According to LAK on r²SCAN geometries, a Ga atom (bonded to 4 O; to 5 O without the defect; 2.21 Å from the defect) at an O vacancy (charge +2; the missing O was bonded to 3 Ga; nearest metals Ga at 2.1 Å, Ga at 2.2 Å, Ga at 3.0 Å, Ga at 3.1 Å and Ga at 3.3 Å) in glassy Ga2O3 (remark: such values missed their lab check; a learned potential made the glass) has a quadrupole coupling C_Q of ⁷¹Ga of 18.4 MHz.

According to rev-vdW-DF2, the band of the torsion of SH bonded to Mo (mixed with the Mo-S stretch of SH bonded to Mo; one mode per cell) at the reacting site after the step O-MoOCl3* + H2S → O-MoOCl2(SH)* + HCl (earlier: MoOCl4 binds at O-H and loses Cl as HCl) on (101) surface of α-cristobalite SiO2 with 4.9 Q³ silanols/nm² (cell area 1.6 nm²) (remark: not checked against measurements; the product may have lower forms; less sure, as it couples to atoms that were held) has an infrared intensity (per cell, field normal to the surface) of 0.1 km/mol.

At the DD-RSH-CAM level, Mn_{In} in tetragonal ordered In0.5Al0.5P (#115) (remark: this method missed its lab check on levels) shows a zero phonon line (electron capture at charge 0) of 1.96 eV, a relaxation energy (electron capture at charge 0) of 0.16 eV, a mean phonon energy (electron capture at charge 0) of 35 meV, a lower bound on the Huang Rhys factor (electron capture at charge 0) of 4.6, a classical barrier to nonradiative capture (electron capture at charge 0) of 4.99 eV and an emission peak if radiative (electron capture at charge 0) of 1.80 eV.

At the PBEsol ΔSCF on r²SCAN+rVV10 geometries level, an O atom (bonded to H and C; donating an H bond to F) of intact adsorbed EtCOOH on fluorinated monoclinic HfO2(-111), with 18.3 F per nm² (coverage 0.76 per nm²) (remark: not checked against measurements; the surface is metastable, as it has a lower form; a bond of the surface opens) shows a core-level O 1s binding-energy shift (relative to O bonded to H and C in gaseous EtCOOH) of 0.31 eV.

According to DFT-r2SCAN, W_{C} in cubic diamond (C) (overall spin moment 1 μB when the defect charge is -1, 0 μB when it is -2, metastable arrangement when it is -1) (remark: such energies were too low in their lab check) has a vertical emission energy if radiative (electron capture at charge -1) of 1.19 eV, a vertical photoionization energy (electron release from charge -2) of 1.84 eV, a vertical emission energy if radiative (hole capture at charge -2) of 2.52 eV and a vertical photoionization energy (hole release from charge -1) of 3.16 eV.

At the r²SCAN+rVV10 on rescaled r²SCAN geometries level, C trapped at a vacancy of Si in RhSi (Pnma) (C next to 5 Rh, including the vacancy's formation, C taken from diamond, removed Si referred to the pure element) (remark: not checked against measurements) shows a solution energy (without zero-point energy) of 4.25 eV.

At the DFT-r2SCAN level, an O atom (bonded to 2 In and 1 Ga at 1.83 to 2.15 Å) in amorphous In-Ga-O with In:Ga = 2:1 (quenched, defect-free, sample ID 3) (remark: such values missed their lab check; a learned potential made the glass) shows a quadrupole coupling C_Q of ¹⁷O of 3.64 MHz and a field-gradient asymmetry η of 0.48.

At the HISS level, C_{i} in diamond cubic Si (M_tot = 0 μ_B at q = 0, M_tot = 1 μ_B at q = -1) (remark: such values missed their lab check) shows a vertical emission energy if radiative (electron capture at charge 0) of 0.09 eV, a vertical photoionization energy (electron release from charge -1) of 0.34 eV, a vertical emission energy if radiative (hole capture at charge -1) of 1.08 eV and a vertical photoionization energy (hole release from charge 0) of 1.33 eV.

At the DFT-r2SCAN level, a Zn atom (bonded to 4 O at 1.89 to 2.05 Å) in amorphous In-Ga-Zn oxide (In:Ga:Zn = 2:1:3) (defect-free, quenched sample 5) (remark: such values missed their lab check; a learned potential made the glass) shows a quadrupole coupling C_Q of ⁶⁷Zn of 21.0 MHz and a field-gradient asymmetry η of 0.28.

At the RPBE//rev-vdW-DF2 level, the reaction Ru(dmbd)(CO)3* → Ru(dmbd)(CO)2* + CO* on Ru(10-15) precovered with 5.9 O per nm² (1.69 nm² cell, dmbd: 2,3-dimethylbutadiene) (remark: the search may have missed a lower arrangement of the layer; the clean surface was searched harder than the layer; it binds differently on the clean surface) shows an energy of the transition state less that on the clean surface, both relative to the gas of 1.51 eV.

According to B2GP-PLYP-D3(BJ)//ωB97X-D3(BJ), gaseous MnCp(CO)(CNMe) (name: carbonyl(cyclopentadienyl)(methyl isocyanide)manganese) (remark: not checked against measurements; a ground state's spin is unsure; spin-contaminated) has a vertical ionization energy of 5.72 eV, an adiabatic ionization energy of 5.48 eV, a vertical electron affinity of 0.17 eV and an adiabatic electron affinity of 0.90 eV.

At the G0W0@ωB97X-D3(BJ)//ωB97X-D3(BJ) level, gaseous Co(NH2)(cod) (name: amido(1,5-cyclooctadiene)cobalt) (remark: not checked against measurements) shows a binding energy of occupied level 25 (counted from the highest, with levels of like energy grouped) of 14.3 eV, a binding energy of occupied level 26 (counted from the highest, with levels of like energy grouped) of 14.3 eV, a binding energy of occupied level 27 (counted from the highest, with levels of like energy grouped) of 14.5 eV, a binding energy of occupied level 28 (counted from the highest, with levels of like energy grouped) of 15.0 eV, a binding energy of occupied level 29 (counted from the highest, with levels of like energy grouped) of 15.6 eV and a binding energy of occupied level 30 (counted from the highest, with levels of like energy grouped) of 16.6 eV.

At the DFT-r2SCAN level, an O atom (bonded to 3 In and 1 Zn; 2.95 Å from the defect) at interstitial H (charge -1; as a hydroxyl; nearest metals Zn at 2.5 Å, Ga at 2.7 Å, In at 2.7 Å, Zn at 2.7 Å and In at 2.9 Å) in amorphous oxide with a metal composition of In:Ga:Zn = 3:1:1 (remark: such values missed their lab check; a learned potential made the glass; it may ionize in a larger cell; metals trap two of the electrons, and in HSE06 such forms are almost never as stable as charge +1) shows a quadrupole coupling C_Q of ¹⁷O of -2.19 MHz and a field-gradient asymmetry η of 0.34.

According to DFT-HSE06, a nearest-neighbor Cd_{Ga}–Cd_{Ga} pair in wurtzite GaN (#186) (charge -1, spin 1/2, about Cs symmetry, nucleus: Ga with 4 N at 1.92 to 1.96 Å, 4.59 Å from the atom with the most spin, mean of 2 alike) (remark: the isotropic part lacks core polarization) has an isotropic ⁶⁹Ga hyperfine coupling a of -18.3 MHz and an axial ⁶⁹Ga hyperfine coupling b (A∥ = a + 2b) of 0.84 MHz.

According to r²SCAN+rVV10, a C atom (in C4H10Al; bonded to 3 H and C; 1.5 Å above the adsorbate-free surface's top heavy atom) of reacted AlEt3 (split into C4H10Al (on O) and C2H5 (on Zn)) on ZnO(0001) (wurtzite, hydroxylated, 5.6 bridging OH/nm²) (coverage 0.92 × 10¹⁴ cm⁻²) (remark: the slab has an unscreened polarization field; other products may be lower) has a shortest bond length C-H of 1.09 Å, a longest bond length C-H of 1.10 Å and a bond length C-C of 1.54 Å.

At the DFT (LDA) level, polar o-HfO2 with 6.25% of the cations replaced by Sc and 1.56% of the O sites left vacant as compensation (lattice-matched to the polar phase's (001) plane under -2% biaxial strain, own minimum-energy orientation, cation disorder from a single Hf30Sc2O63 SQS) (remark: not checked against measurements) shows a calculated band gap (counting any defect levels) of 3.48 eV.

According to DFT-r2SCAN, Th substituting for Ir at the Σ5 (310)[001] symmetric tilt grain boundary in fcc Ir (one Th atom per 0.23 nm² of boundary, pulled along its normal at 0 K with the lateral lattice held, 44-site bicrystal 3.9 Å across at its narrowest with boundaries 14 Å apart, strain counted from the clean bicrystal's length, tension positive) has a normal stress (at 18% strain) of 21.3 GPa.

According to DFT-PBEsol, perovskite SrZrO3:Hf (4 Hf_Zr per 8 f.u.) (single quasirandom supercell, lattice fixed at its zero-stress parameters, P-1 phase, a ≤ b ≤ c in pseudocubic notation, single-domain state at 0 K) (remark: the same calculation in r2SCAN+rVV10 missed its lab check) has a lowest principal static permittivity of 31.2, a middle principal static permittivity of 34.8 and a highest principal static permittivity of 35.2.

According to DFT-r2SCAN, a Ga atom (bonded to 4 O at 1.82 to 1.95 Å) in amorphous InGaZnO4 cooled from the melt at 3 K/ps (quenched, defect-free, sample ID 6) (remark: such values missed their lab check; a learned potential made the glass) has a quadrupole coupling C_Q of ⁷¹Ga of 24.7 MHz and a field-gradient asymmetry η of 0.34.

At the ωB97M-V/SMD//B3LYP-D4 with no outer waters level, the water-solvated [Zr(C5H7O2)2(OH)2] complex (distorted octahedral, singlet, ligand bound by 4 carbonyl O; ligand, in any protonation state: acetylacetonate) shows an intrinsic atomic orbital charge on Zr of 1.70 e, a mean intrinsic atomic orbital charge per acetylacetonate ligand of -0.40 e, a mean intrinsic atomic orbital charge per hydroxide ligand of -0.45 e and an intrinsic atomic orbital charge on the most positive H of 0.400 e.

According to harmonic transition-state theory on rev-vdW-DF2, the reaction Mo(C6H6)2* → Mo(cyclo[CCHCHCHCHCH])(C6H6)* + H* on Mo(111) (remark: this method missed its lab check on barriers; an adsorbate's ring lies on the surface, and has nearly left its metal) has a log10 of the backward rate constant in s⁻¹ (300 °C, per site at unit coverages) of -26.0.

According to rev-vdW-DF2, additional H adatom on Al/Ir-terminated IrAl(110) already covered with 7.8 H per nm² (surface cell area 1.02 nm²) (remark: this method missed its lab check on clean surfaces) has a formation energy (against H2(g)) of -0.51 eV and a change in adsorption energy from the clean surface (positive if weaker) of 0.11 eV.

According to rev-vdW-DF2, gaseous Tl(C12H28NP2S2) (C12H28NP2S2 has SMILES CC(C)P(=S)(N=P([S-])(C(C)C)C(C)C)C(C)C) (from the crystal with space group P-1, 2 formula units per primitive cell) has a dipole moment of 1.95 D, a lowest harmonic wavenumber of 18 cm-1 and a mean Tl-S bond length of 2.811 Å.

According to DFT-HSE06, Al on Sc's site next to a vacancy of O in cubic Sc2O3 (Ia-3) (in its lowest form at each charge) (remark: not checked against measurements) has a transition level above valence band (+1/0) of 4.40 eV, a pressure coefficient of the transition level's height above the valence band (+1/0) of -3 meV/GPa and a pressure coefficient of the transition level's depth below the conduction band (+1/0) of 11 meV/GPa.

At the RPBE//rev-vdW-DF2 level, adsorbed SiH4 → adsorbed SiH3 + adsorbed H on Co/Si-terminated CoSi(100) bearing 0.6 iPr-dad ligands per nm² (1.56 nm² cell, iPr-dad: 1,4-diisopropyl-1,4-diazabutadiene) (remark: an adsorbed state may be short-lived; the saddle has no imaginary mode on a rigid slab; the saddle is mainly another motion than the bond's breaking) shows an activation barrier from the adsorbed reactant of 0.18 eV.

At the HSE06 on r²SCAN geometries level, an O atom (bonded to 1 In and 2 Ga; 3.19 Å from the defect) at an O vacancy holding one H (charge -1; as H on metal; the missing O was bonded to 1 In and 2 Ga; nearest metals Ga at 1.6 Å, In at 1.7 Å, Ga at 2.2 Å, Ga at 3.3 Å and In at 3.4 Å) in amorphous In-Ga oxide (In:Ga = 1:5) (remark: such values missed their lab check; a learned potential made the glass; metals trap two of the electrons, and in HSE06 such forms are almost never as stable as charge +1; includes a lasting rearrangement of the glass; the sign means little, as η is near 1) shows a quadrupole coupling C_Q of ¹⁷O of -6.00 MHz.

At the DFT-r2SCAN level, a Zn atom (bonded to 4 O; 3.90 Å from the defect) at an O vacancy holding one H (charge +1; as H on metal; the missing O was bonded to 1 Ga and 3 Zn; nearest metals Zn at 1.9 Å, Ga at 2.0 Å, Zn at 2.0 Å, Zn at 2.4 Å and Zn at 3.1 Å) in amorphous Ga-Zn-O with Ga:Zn = 1:5 (remark: such values missed their lab check; a learned potential made the glass) shows a quadrupole coupling C_Q of ⁶⁷Zn of 21.3 MHz and a field-gradient asymmetry η of 0.23.

According to RPBE on r²SCAN geometries, dissolved Sn in W2C (P-31m) (rich limits set by the pure elements or spontaneous vacancies, ignoring other compounds) (remark: not checked against measurements; a lower, disordered structure isn't counted; this route is in doubt) has an equilibrium activation energy of diffusion as an interstitial, from its most stable site (W-rich) of 5.62 eV and an equilibrium activation energy of diffusion as an interstitial, from its most stable site (C-rich) of 5.68 eV.

According to DFT-r2SCAN, monoclinic ZrO2 (#14) (baddeleyite type, a < b < c, β = 99°, shear plane (110), shear direction [001], all other σ_ij = 0) (remark: this method missed its lab check; the crystal gives way abruptly) has an ideal shear strength (first peak of the true stress) of 9.63 GPa.

According to RPBE on rescaled PBEsol geometries, adsorbed atomic H on the (111) surface of Co (Fm-3m) (unreconstructed, with the B step (close-packed, with a triangular microfacet), on the vicinal (332) surface with terraces 11.3 Å wide, one H per 7.3 Å of step, with H in the terrace's middle, in an fcc hollow, bonded to 3 Co of the terrace) (remark: not checked against measurements) has an energy relative to its best terrace site of 0.00 eV.

According to RPBE//r²SCAN+rVV10, the reaction Ge2H6(g) + Cl* → GeH3* + GeH3Cl(g) (exchange with a surface group; the two bonds swap partners) at a surface Ge atom on Ge(110) surface covered with adsorbed chlorine (1.36 nm² surface cell) (remark: not checked against measurements; includes the strain of a crowded layer) has an adsorption energy before reaction (negative if bound) of 0.14 eV and a reaction energy (from the separated reactants to the separated products, at the best site found) of -0.27 eV.

According to PBEsol on HSE06 geometries, an O vacancy (charge 0; 5.6 Å into the amorphous SiO2 from the interface; nearest its centre are Si at 1.3 Å, Si at 1.4 Å and O at 2.3 Å) in a stack of SiO2 on (001)-oriented Si0.5Ge0.5 strained to match the silicon lattice (remark: atoms' shifts narrowly missed their lab check; one small model of the interface; the alloy is an ordered stand-in) has an initial-state O 1s binding-energy shift caused by the defect (one atom 2.6 Å from the defect's centre) of 0.05 eV, an initial-state Si 2p binding-energy shift caused by the defect (one atom 3.6 Å from the defect's centre) of 0.14 eV, an initial-state O 1s binding-energy shift caused by the defect (one atom 3.6 Å from the defect's centre) of -0.03 eV, an initial-state Si 2p binding-energy shift caused by the defect (one atom 3.9 Å from the defect's centre) of 0.00 eV, an initial-state O 1s binding-energy shift caused by the defect (mean over 2 atoms 3.9 Å from the defect's centre) of 0.04 eV and an initial-state O 1s binding-energy shift caused by the defect (one atom 4.0 Å from the defect's centre) of 0.08 eV.